Calculated properties

Compound  Space group  Functional  Remark  Magnetic moment [Bohr magnetons per atom]
Zr₄NiPt  No. 97  r2SCAN meta-GGA  -  0.00
LuB₃O₆  No. 194  DFT (PBE)  -  0.00
Co₂Ni₃Zn₅  No. 99  r2SCAN meta-GGA  the magnetic order is undecided  0.00
Pb₂CoWO₆  No. 12  r2SCAN meta-GGA  -  0.00
LuZnSi  No. 109  r2SCAN meta-GGA  -  0.00
Th₃Ge₂Se₂  No. 199  r2SCAN meta-GGA  -  0.00
AlGeSe  No. 166  r²SCAN+rVV10  -  0.00
RbVBr3  P63/mmc  r²SCAN+U  -  0.00
BaCoMnOS₂  No. 11  r2SCAN meta-GGA  -  0.00
ScMnCoRh  No. 216  r2SCAN meta-GGA  -  1.15
Ti₇Rh₂B₁₀  No. 65  DFT (PBE)  -  0.00
SrRhF₇  No. 4  r2SCAN meta-GGA  -  0.00
BaSrCu₂O₄  No. 139  DFT (PBE)  -  0.00
NaGeN  No. 186  DFT (PBE)  -  0.00
In2Po2Te  R3m  r²SCAN+rVV10  -  0.00
MnV2O7  R-3  r²SCAN+U  -  0.00
V₂O₂F  No. 12  r²SCAN+rVV10  -  0.00
NaCuZrS3  Cmcm  HSE06 hybrid DFT  -  0.00
NiCoFe₂Se₈  No. 3  r²SCAN+rVV10  -  0.25
Fe₂B₂O₅  No. 2  r²SCAN+U  -  0.00
Eu₂RhPt  No. 38  r2SCAN meta-GGA  the magnetic order is undecided  3.32
YH₂Cl  No. 63  r²SCAN+rVV10  -  0.00
La2Th4Pb2C  I4/mmm  r²SCAN+rVV10  the magnetic order is undecided  0.15
TlLuF₄  No. 140  r2SCAN meta-GGA  -  0.00